Computed values

Within DFT (r2SCAN), the oxygen vacancy with an added hydrogen atom near the interface of monoclinic HfO2(001) deposited on amorphous SiO2 (z = 0.5 Å into m-HfO2, with z = 0 at interface 2) (remark: one site in one model; the same calculation in HSE06 missed its lab check) is found to have a transition level above valence band of monoclinic HfO2 (+1/-1) of 3.50 eV.